DFT results

At the PBEsol level, SiGe (Cm) shows a volume of 21.4 A^3/atom.

According to PBE, SrCeO₃ (strontium cerium oxide) (P3m1) (-2% biaxial strain parallel to (0001)) (remark: doubtful) has a directional harmonic mean hole mass ⟨1/mh*⟩⁻¹ of 4.445 m_e.

According to MS2, YScGaN₃ (yttrium scandium gallium nitride) (C2/m) (fixed YScAlN₃ cell) has a directional harmonic mean hole mass ⟨1/mh*⟩⁻¹ of 0.462 m_e.

At the revPBE level, PtGe (F-43m) (on the lattice of SnGe) shows an average DOS within approximately ±0.2 eV of the Fermi level of 0.613 states/eV per atom and an average electron speed at the Fermi level of 6.313 10⁵ m/s.